Calculated properties

* triclinic C4H12Br6O4Ta2 [#2], biaxially strained by -4.5% in the (001) plane, cell otherwise fixed: DD-RSH-CAM calculated direct band gap 4.919 eV
* tetragonal SnTl2H5F [#107]: LDA calculated direct band gap 1.062 eV
* monoclinic AgCNS, uniaxial strain ∥ [100]: +3%, transverse dimensions constant: GW (G0W0 from r2SCAN) calculated direct band gap 4.201 eV
* C6H10O6 [C2]: optB86b-vdW calculated direct band gap 4.264 eV
* trigonal Ag3AlGa2S6 (silver aluminum gallium sulfide) [#159]: r²SCAN calculated direct band gap 1.680 eV
* ZnHg2Te3 [Cmc21], on the lattice of CdHg2Te3: r2SCANh calculated direct band gap 0.459 eV
* monoclinic Zn8SeS3Te4 [#5]: r²SCAN calculated direct band gap 1.915 eV
* tetragonal Mn2SnSe4 (manganese tin selenide) [#121], fixed Mn2GeSe4 cell: HSE06 calculated direct band gap 1.735 eV, largest on-site spin moment 4.313 μ_B
* Pb5SnS3Te3 [P3m1], -2.4% uniaxial strain along [0001]: B3LYP calculated direct band gap 1.132 eV
* K4Cd4As2BiSb [I4mm], -3.6% biaxial strain in the (110) plane: HSEsol calculated direct band gap 0.409 eV
* Al4CO4 [Cmc21], +2% biaxial strain in the (001) plane, other dimensions held: GW (G0W0 from PBEsol) calculated direct band gap 5.607 eV
* cubic P4SiSe8 [#216]: MS-B86bl calculated direct band gap 1.179 eV
* trigonal Zr2Hf2SSe7 [#156], -1.5% (0001) biaxial strain: PBEsol0 calculated direct band gap 2.468 eV
* orthorhombic HZO [#65], under +2.25% shear between [100] and [001]: PBEsol calculated direct band gap 3.598 eV
* orthorhombic LaInHgS3 (lanthanum indium mercury sulfide) [#63], uniaxial strain ε = -0.5% along [100]: HSE06 calculated direct band gap 1.591 eV
* Mg3ZnPb2S4Se2 [P1], -1.5% biaxial strain in the (001) plane: PBEsol calculated direct band gap 1.875 eV